DFT-PBEsol gives tetragonal Zn$_2$SnSiP$_4$ in I$\bar{4}$ an E$_f$ of -0.2 eV per atom.
PET-OMAD-S (machine-learned potential) predicts that tetragonal ScAu$_2$Sb in P4/mmm has a Voigt–Reuss–Hill shear modulus of 26.93 GPa, an aggregate Young's modulus Y (VRH) of 74.76 GPa, a stiffness matrix element C11 of 138.5 GPa, a stiffness matrix element C12 of 96.74 GPa, a stiffness matrix element C13 of 99.39 GPa and a stiffness matrix element C33 of 133.8 GPa.